Q: What does DFT (r2SCAN) give for O_i in V3C2 [Cmcm, No. 63]?
A: The change in total cell magnetisation on addition of one oxygen atom is 0.00 μ_B.